Calculations on Fe10O11 [P-1] with r²SCAN+U yield a Fe 3d orbital occupancy per atom of 6.1, a barycentre of the filled part of the Fe 3d band referenced to the valence band edge E_v of -4.24 eV, an O 2p orbital occupancy per atom of 5.2 and a barycentre of the filled part of the O 2p band referenced to the valence band edge E_v of -4.40 eV.